Computed values

We ran r2SCAN+D4 on RbNaMg2P2 (P4mm) (remark: without LO-TO splitting) and found that its top optical phonon is 356 cm-1. When Al4N3P (P3m1) (P = 3 GPa) is calculated with DFT-HSE06 (remark: without LO-TO splitting), the top optical phonon is 809 cm-1. When Ba2Rh (Fm-3m) is calculated with optPBE-vdW (remark: without LO-TO splitting), the top optical phonon is 88 cm-1. When Cs2TlCl3 (Immm) ((001) plane strained biaxially by +0.75%) is calculated with DFT-PBEsol (remark: without LO-TO splitting), the top optical phonon is 129 cm-1.